First-principles data

GGA-PBEsol gives YNi₂In (No. 194) an elastic constant C33 of 130.8 GPa, an elastic constant C44 of 45.25 GPa, a Poisson's ratio (Hill average) of 0.335, a longitudinal speed of sound in a polycrystal of 4.539 km/s, a transverse speed of sound in a polycrystal of 2.262 km/s and an elastic Debye temperature of 293.1 K.
HSE predicts that an As_P center in Cr₄GeC₂P (No. 187) (sublattice concentration 1/4) has a density of states within about 0.4 eV of the Fermi level of 0.253 states/eV per atom, a spin polarisation near the Fermi level of 1.41 %, a net spin moment of the cell of 41.22 μB and a largest spin moment on one atom of 2.680 μB.
MACE-MPA-0 (machine-learned potential) gives YScO₃ (No. 31) a volume of 12.0 Å³/atom.
vdW-DF-cx gives LiTaRuSi (No. 216) a mean electron effective mass of 0.34 m_e.
LDA predicts that a Si_C[0] center in SnSi₁₀C (No. 6) (72 atoms per supercell, pure elements as reference) (remark: doubtful: it includes the strain energy of another functional's geometry) has a formation energy of -1.98 eV.
r²SCAN predicts that the (100) surface of Ir2CoNi (I-4m2) (7.2 Å film) (remark: doubtful: the reference from which the result counts may be unsound) has a surface energy of 2.42 J/m2.
HSEsol predicts that ordered MgSe₀.₅Te₀.₅ (110) (No. 123) (film 17.1 angstroms in thickness) has an electron affinity of 3.97 eV.
LDA gives Ag₃AsS₄ (100) (No. 31) (film 3.9 angstroms in thickness) an electron affinity of 4.26 eV.
vdW-DF-cx gives Zr₃Ir₂AuAl₃ (No. 189) a density of states within about 0.2 eV of the Fermi level of 0.319 states/eV per atom.
r2SCAN+D3(BJ) gives Sc₂ZrN₃ (001) (No. 71) (film 19.1 angstroms in thickness) a work function of 2.12 eV.
MACE-MPA-0+D3(BJ) (machine-learned potential) predicts that a Sb_Se center in CdHg₂S₂Se (No. 5) (sublattice concentration 1/4) has a substitution energy of 0.99 eV.
r²SCAN predicts that KCaBiI₆ (112̄0) (No. 149) (film 7.9 angstroms in thickness) has a calculated smallest direct gap of 2.505 eV.
r²SCAN predicts that ordered PbSe₀.₂₅Te₀.₂₅S₀.₅ (No. 65) (remark: doubtful) has a mean electron effective mass of 0.18 m_e.
HSE gives TaIr₃ (0001) (No. 166) (film 4.5 angstroms in thickness) a work function of 4.82 eV.
GGA-PBEsol gives ordered Cs₂CaCl₂I₁.₅Br₀.₅ (No. 38) a mean electron effective mass of 0.34 m_e.
HSEsol+SOC gives a Sc_Nb center (site 2 of 2) in alpha-Nb₂C (No. 62) (sublattice concentration 1/16) a density of states within about 0.4 eV of the Fermi level of 0.350 states/eV per atom.